We ran r²SCAN on Ge1 Mg4 O8 Zr1 in I$\bar{4}$, No. 82 and found that its ΔE$_{mix}$ vs. I$\bar{4}$2d Mg$_{2}$GeO$_{4}$ and I$\bar{4}$2d Mg$_{2}$ZrO$_{4}$ is 20.16 meV atom⁻¹.
When a (110)-oriented Heusler Ni$_{2}$MnIn surface (film thickness 6.4 Å) is calculated with GGA-PBE, the E$_{vac}$ − E$_{F}$ is 4.51 eV.
When Pt1 S4 Zr1 in P2/m, No. 10 is calculated with PBE+D3(BJ), the unit-cell edge length a is 5.627 Å, the unit-cell parameter b is 3.607 Å, the unit cell dimension c is 5.826 Å, the density is 5.829 g/cc, the average nearest-neighbour interatomic distance is 2.449 Å and the average bond length from Pt to its 6 closest atoms is 2.428 Å.
We ran LAK on Cd4 Hf1 Sb4 Sr1 in P2/m, No. 10 (remark: doubtful: it includes the strain energy of another functional's geometry) and found that its formation energy is -0.16 eV/atom.
When the (001) surface of Ca$_{2}$Sn (dicalcium stannide) in Pnma, No. 62 (film thickness 14.4 Å) is calculated with optB88-vdW, the calculated E$_{gap}$ is 0.00 eV. When bulk Ca2Sn (Pnma) is measured, the band gap is 0.9 eV (298 K, from conductivity slope or optical absorption edge, not stated which).
When a 2D sheet of Se4 Sn1 Zr1 in P2/m, No. 10 (1L) is calculated with GGA-PBEsol, the E$_{vac}$ − E$_{F}$ is 5.78 eV.
We ran GGA-PBE on Si5 Sn3 in Pm, No. 6 and found that its Voigt–Reuss–Hill shear modulus is 34.82 GPa, its aggregate Young's modulus Y (VRH) is 87.26 GPa, its Voigt-Reuss-Hill Poisson ratio ν$_{VRH}$ is 0.253 and its empirical Vickers hardness estimate is 5.258 GPa.
We ran GGA-PBEsol on the (110) surface of CSi2 in Imma (5.1 Å film) and found that its average nearest-neighbour interatomic distance is 1.818 Å, its vertical distance between the film's topmost and bottommost nuclei is 4.271 Å and its shortest interatomic distance is 1.552 Å.